Simulation summary

crystal & symmetry & case & theory & remark & result \\
\hline
hafnium zirconate & Pc, No. 7 & complex formed by a substitutional F impurity at the O site and a substitutional Sc impurity at the Hf site, polar orthorhombic phase, Hf and Zr in alternate (001) planes, charge +1, spin 1/2, on the O site with 2 Hf and 1 Zr at a mean 2.11 Å, about C1 symmetry, nucleus: F with 1 Sc at 2.15 Å, 1 Hf at 2.26 Å and 1 Zr at 2.27 Å, part of the defect, 2.95 Å from the atom with the most spin & DD-PBE0 on HSE06 geometries & a lower, rearranged state exists & Fermi contact hyperfine constant for ¹⁹F -2.39 MHz; ¹⁹F dipolar hyperfine coupling T (A∥ = A$_{iso}$ + 2T) 1.86 MHz; atomic spin population (Voronoi partitioning) -0.001 electrons \\
baddeleyite-type hafnium(IV) oxide & - & complex formed by a substitutional Nb impurity at the Hf site and F in an interstitial position, charge -1, spin 1/2, about C1 symmetry, nucleus: F with 2 Hf at 2.14 to 2.25 Å, 4 O at 2.26 to 2.46 Å and 1 Nb at 2.50 Å, part of the defect, 2.5 Å from the atom with the most spin & PBEsol on HSE06 geometries & in a test radical the isotropic part was over 25% off the all-electron value & Fermi contact hyperfine constant for ¹⁹F 6.05 MHz; ¹⁹F dipolar hyperfine coupling T (A∥ = A$_{iso}$ + 2T) 6.38 MHz \\
monoclinic zirconium(IV) oxide & P2$_{1}$/c, No. 14 & complex formed by a substitutional F impurity at the O site and a substitutional Sr impurity at the Zr site, charge 0, spin 1/2, on the O site with 3 Zr at a mean 2.09 Å, about C1 symmetry, nucleus: F with 2 Zr at 2.09 to 2.23 Å and 1 Sr at 2.30 Å, part of the defect, 3.1 Å from the atom with the most spin & DFT-HSE06 & this charge is never the stable one; in a test radical the isotropic part was over 25% off the all-electron value & Fermi contact hyperfine constant for ¹⁹F -0.76 MHz; ¹⁹F dipolar hyperfine coupling T (A∥ = A$_{iso}$ + 2T) 1.73 MHz \\